Calculated properties

hybrid DFT (HSE06) predicts that F on the O site (F_O) in monoclinic BaSi₂O₅ [C2/c, no. 15] (frac. coords [0.23, 0.01, 0.91], Wyckoff symbol 8f) has a (+/-) thermodynamic transition level above the valence band edge of 4.98 eV and a (+/-) thermodynamic transition level below the conduction band edge of 1.59 eV. DFT (r2SCAN) predicts that Si on Hf's site next to interstitial F in monoclinic HfO2 [P21/c] (remark: the host may rearrange around Si_Hf–F_i(0); Si_Hf–F_i can rearrange into a lower defect) has a (0/-) thermodynamic transition level above the valence band edge of 0.81 eV. DD-RSH-CAM predicts that Ge on the P site (Ge_P) in tetragonal ZnP₂ (8b position, fractional coordinates 0.18, 0.7, 0.44) has a (+/0) thermodynamic transition level above the valence band edge of 0.35 eV, a (+/0) thermodynamic transition level below the conduction band edge of 1.81 eV, a (0/-) thermodynamic transition level above the valence band edge of 0.91 eV and a (0/-) thermodynamic transition level below the conduction band edge of 1.25 eV. hybrid DFT (HSE06) gives O on the As site (O_As) in monoclinic Cd₂Si₂AsP₃ [C2, no. 5] (remark: further charges may be stable) a (+/-) thermodynamic transition level above the valence band edge of 1.66 eV and a (+/-) thermodynamic transition level below the conduction band edge of 0.25 eV. DD-RSH-CAM predicts that Ni on the Cu site (Ni_Cu) in tetragonal Cu₂BeSiSe₄ [I4̄2m, no. 121] has a (+/0) thermodynamic transition level above the valence band edge of 1.27 eV and a (+/0) thermodynamic transition level below the conduction band edge of 0.83 eV. hybrid DFT (HSE06) predicts that Li on the Cd site (Li_Cd) in rhombohedral HgCdSeS [R3m, no. 160] has a (0/-) thermodynamic transition level above the valence band edge of 0.03 eV and a (0/-) thermodynamic transition level below the conduction band edge of 0.66 eV. r²SCAN with HSE06 band edges predicts that an Ag self-interstitial (Agᵢ) in orthorhombic Ag₃PS₄ [Pmn2₁, no. 31] has a (+/-) thermodynamic transition level above the valence band edge of 1.60 eV and a (+/-) thermodynamic transition level below the conduction band edge of 0.64 eV. r²SCAN+rVV10 with HSE06 band edges predicts that a Se monovacancy (V_Se) in monoclinic Y₃BiSe₆ [P2₁/m, no. 11] (on the 2e position, fractional coordinates 0.38, 0.25, 0.53) (remark: further charges may be stable) has a (2+/0) thermodynamic transition level above the valence band edge of 1.08 eV and a (2+/0) thermodynamic transition level below the conduction band edge of 1.07 eV. hybrid DFT (HSE06) gives B on Si's site next to interstitial Na in alpha-quartz SiO2 [P3221] (remark: the host may rearrange around B_Si–Na_i(-2); some electrons of B_Si–Na_i(-2) may be the host's own) a (0/2-) thermodynamic transition level above the valence band edge of 7.47 eV and a (0/2-) thermodynamic transition level below the conduction band edge of 0.32 eV. r²SCAN+rVV10 with HSE06 band edges gives Ti on the vanadium site (Ti_V) in orthorhombic V₂O₅ [Cmcm, no. 63] a (3+/2+) thermodynamic transition level above the valence band edge of 0.48 eV, a (3+/2+) thermodynamic transition level below the conduction band edge of 3.22 eV, a (2+/+) thermodynamic transition level above the valence band edge of 1.67 eV, a (2+/+) thermodynamic transition level below the conduction band edge of 2.04 eV, a (+/-) thermodynamic transition level above the valence band edge of 2.16 eV and a (+/-) thermodynamic transition level below the conduction band edge of 1.54 eV. hybrid DFT (HSE06) gives a Th monovacancy (V_Th) in tetragonal ThNI [P4/nmm, no. 129] a (2+/+) thermodynamic transition level above the valence band edge of 1.48 eV, a (2+/+) thermodynamic transition level below the conduction band edge of 2.24 eV, a (+/4-) thermodynamic transition level above the valence band edge of 1.75 eV and a (+/4-) thermodynamic transition level below the conduction band edge of 1.97 eV. r²SCAN with HSE06 band edges predicts that Si on the As site (Si_As) in monoclinic AuAsO₄ [C2/c, no. 15] has a (0/-) thermodynamic transition level above the valence band edge of 1.58 eV and a (0/-) thermodynamic transition level below the conduction band edge of 2.13 eV.